* Hf₄Bi₃Sb₅ [Fmm2]: HSE12s+SOC energy of mixing from HfSb2 and HfBi2 in the P4/nmm structure 1.883 meV/atom